Be4ZnTe5 (I-4m2, #119) by PBEsol → V/N 23.2 A^3/atom